Calculated properties

CoPS (space group Pmn21), +2% uniaxial strain along [100], other dimensions held / PET-OMat-S (machine-learned potential) / lowest zone-center optical phonon frequency (negative if imaginary): 187.2 cm-1
W4Ni3 (space group No. 191) / EAM (force field) / lowest zone-center optical phonon frequency (negative if imaginary): 98.91 cm-1
CsNa2ScCl6 (space group R3) / HISS (remark: doubtful) / hole conductivity effective mass (directional harmonic mean): 6.323 m_e
AsF4 (space group P1), at 1.5 GPa / GW (G₀W₀@r²SCAN) / calculated energy band gap: 8.30 eV